Calculated properties

r2SCAN gives an In atom (with a share of the trapped electrons; neighbours O at 2.08, 2.11 and 2.21 Å; nearest metal Ga at 2.74 Å; 1.24 Å from the defect) at an O vacancy (charge 0; the missing O was bonded to 1 In, 2 Ga and 1 Zn; nearest metals In at 1.2 Å, Ga at 1.7 Å, Ga at 2.3 Å, Zn at 2.6 Å and In at 3.6 Å) in InGaZnO4 (amorphous, quench rate = 270 K/ps) (remark: not checked against measurements; a learned potential made the glass; with the core hole its sign may differ) an initial-state In 1s core-level binding energy shift relative to the In average in the defect-free film of 0.34 eV and an initial-state contribution to the In 1s binding energy shift, referenced to the same atom with no defect present of 0.53 eV.